DFT results

Calculations on neutral Rh on the In site in trigonal In2 Mg6 Rh1 (P31m) (supercell size: 54 atoms, reference: pure elements) with PET-MAD-S 1.6 (machine-learned potential) yield a ΔE_f of -0.30 eV.

Calculations on a neutral vacant Zr site (site 1 of 2) in hexagonal Mg1 Sn1 Zr6 (P-6m2) (supercell size: 24 atoms, reference: pure elements) with r2SCAN meta-GGA yield a ΔE_f of 2.20 eV.

With HSE06 hybrid DFT, we obtain for a neutral vacant O site (site 4 of 4) in rhombohedral O4 V2 Zn1 (R3m) (supercell size: 28 atoms, reference: pure elements) (remark: doubtful: it includes the strain energy of another functional's geometry) a ΔE_f of 4.87 eV.

Calculations on a neutral Mo-on-W antisite in WMo2Se2Te4 (P-6m2) (36-atom cell, from the pure elements) with MACE-MPA-0 (machine-learned potential) (remark: doubtful: it includes the strain energy of another functional's geometry) yield a ΔE_f of -0.32 eV.

Calculations on a neutral vacant Y site (14-fold site) in trigonal In3 O2 Y9 (P-3m1) (supercell size: 28 atoms, reference: pure elements) with vdW-DF-cx (remark: doubtful: it includes the strain energy of another functional's geometry) yield a ΔE_f of 1.68 eV.

Calculations on a neutral vacant O site in rhombohedral Hg1 Mn1 O3 (R-3) (supercell size: 40 atoms, reference: pure elements) with GGA-PBEsol yield a ΔE_f of 1.96 eV.

With BLYP, we obtain for a neutral vacant Ba site in orthorhombic Ba1 Ca1 Cd1 Sb2 (Cmc2_1) (supercell size: 30 atoms, reference: pure elements) (remark: doubtful: it includes the strain energy of another functional's geometry) a ΔE_f of 3.60 eV.

Calculations on a neutral vacant Ge site (next to 4 Ge) in cubic C1 Ge7 (P-43m) (32-site supercell, μ_C at the C-rich limit) with r2SCAN meta-GGA yield a ΔE_f of 1.95 eV.

With MACE-MPA-0 (machine-learned potential), we obtain for a neutral O interstitial in rhombohedral Cd1 Se7 Zn6 (R3m) (supercell size: 42 atoms, reference: pure elements) a ΔE_f of -0.11 eV.

With TM, we obtain for a neutral vacant Mn site in rhombohedral Mn3 S2 Sn2 (R-3m) (supercell size: 28 atoms, reference: pure elements) (remark: doubtful: it includes the strain energy of another functional's geometry) a ΔE_f of 1.40 eV.

With r2SCAN meta-GGA, we obtain for a neutral vacant Y site in tetragonal Al4 Fe1 Ge2 Y2 (I4/mmm) (supercell size: 36 atoms, reference: pure elements) a ΔE_f of 3.71 eV.

With r²SCAN+rVV10, we obtain for neutral Mn on the As site in orthorhombic As1 Ca1 Mn2 N1 (Cmcm) (supercell size: 30 atoms, reference: pure elements) a ΔE_f of 4.05 eV.

With r²SCAN+SOC, we obtain for a neutral Sn vacancy (site 2 of 4) in Sn2Ge5 (P1) (28-atom cell, Sn-rich) (remark: doubtful: it includes the strain energy of another functional's geometry) a ΔE_f of 2.62 eV.

Calculations on a neutral Sn vacancy (site 1 of 2) in HfZrSn2S8 (I-4m2) (24-atom cell, from the pure elements) with rev-vdW-DF2 (remark: doubtful: it includes the strain energy of another functional's geometry) yield a ΔE_f of 3.27 eV.

With r2SCAN meta-GGA, we obtain for a neutral Ir-on-Ga antisite (next to 4 Ga, 2 Hf and 8 Ir) in HfIr6Ga5 (Immm) (24-atom cell, from the pure elements) a ΔE_f of 2.51 eV.

Calculations on a neutral Ir vacancy in CrIr2Zn (P4/mmm) (32-atom cell, from the pure elements) with PET-OMat-S (machine-learned potential) yield a ΔE_f of 2.25 eV.

Calculations on a neutral vacant Ga site (site 2 of 2) in orthorhombic ordered Ga0.75Al0.25Sb (C222_1) (supercell size: 32 atoms, reference: pure elements) with SCAN+rVV10 (remark: doubtful: it includes the strain energy of another functional's geometry) yield a ΔE_f of 2.58 eV.

Calculations on a neutral Cu interstitial in In3GaAl2P6 (Cm) (36-atom cell, from the pure elements) with DFT-LDA (remark: doubtful: it includes the strain energy of another functional's geometry) yield a ΔE_f of 1.68 eV.

Calculations on a neutral vacant Ta site in hexagonal Fe3 Sn1 Ta2 (P6_3/mmc) (supercell size: 36 atoms, reference: pure elements) with HSE06 hybrid DFT (remark: doubtful: it includes the strain energy of another functional's geometry) yield a ΔE_f of 2.86 eV.

Calculations on a neutral vacant Ga site (site 3 of 4) in orthorhombic As3 Ga6 P2 Sb1 (Pmm2) (supercell size: 24 atoms, reference: pure elements) with r²SCAN+SOC (remark: doubtful: it includes the strain energy of another functional's geometry) yield a ΔE_f of 3.79 eV.

With SevenNet-l3i5 (machine-learned potential), we obtain for a neutral vacant Ca site (8-fold site) in orthorhombic As1 Ca2 H1 (Cmcm) (supercell size: 32 atoms, reference: pure elements) a ΔE_f of 2.95 eV.

With r2SCAN meta-GGA, we obtain for a neutral vacant Rh site (site 3 of 3) in tetragonal As3 Au1 La2 Rh4 (P-4m2) (supercell size: 30 atoms, reference: pure elements) a ΔE_f of -0.40 eV.

With GGA-PBEsol, we obtain for a neutral vacant Ni site (12-fold site) in trigonal B1 Ni6 Si2 (P31m) (supercell size: 27 atoms, reference: pure elements) a ΔE_f of 1.66 eV.

Calculations on a neutral vacant Rh site (site 1 of 3) in tetragonal Ge3 Hf1 La2 Rh4 (P-4m2) (supercell size: 30 atoms, reference: pure elements) with PET-OMat-S (machine-learned potential) yield a ΔE_f of 2.03 eV.

Calculations on neutral Ga on the Au site (10-fold site) in tetragonal Au7 Ga1 Sb2 Sn2 (I4/mmm) (supercell size: 24 atoms, reference: pure elements) with r2SCAN meta-GGA (remark: doubtful) yield a ΔE_f of -0.05 eV.

Calculations on neutral Ti on the Zn site in tetragonal Pd3 Ti1 Zn2 (P4/mmm) (supercell size: 24 atoms, reference: pure elements) with MACE-MPA-0 (machine-learned potential) yield a ΔE_f of 0.17 eV.

Calculations on a neutral vacant Ba site in tetragonal Ba2 Ir3 Rh1 Sn4 (P-4m2) (supercell size: 30 atoms, reference: pure elements) with HSE06 hybrid DFT (remark: doubtful: it includes the strain energy of another functional's geometry) yield a ΔE_f of 3.54 eV.

Calculations on a neutral In interstitial in rhombohedral Cl6 In2 Na1 Sc1 (R3) (supercell size: 30 atoms, reference: pure elements) with PET-OMat-S (machine-learned potential) yield a ΔE_f of 1.21 eV.

With r2SCAN meta-GGA, we obtain for a neutral Mo vacancy (14-fold site) in Ta2Mo3 (I4/mmm) (25-atom cell, Mo-rich) a ΔE_f of 4.15 eV.

With r²SCAN+SOC, we obtain for a neutral H interstitial in tetragonal Au1 Ga4 La2 Rh3 (P-4m2) (supercell size: 30 atoms, reference: pure elements) (remark: doubtful: it includes the strain energy of another functional's geometry) a ΔE_f of -0.04 eV.

Calculations on a neutral vacant Zn site in trigonal Al6 Ni1 Zn2 (P31m) (supercell size: 27 atoms, reference: pure elements) with MACE-MPA-0 (machine-learned potential) yield a ΔE_f of 0.81 eV.

Calculations on a neutral Pd-on-Rh antisite in LaRhPd2Al4 (R-3m) (32-atom cell, from the pure elements) with HSE06 hybrid DFT (remark: doubtful: it includes the strain energy of another functional's geometry) yield a ΔE_f of 0.53 eV.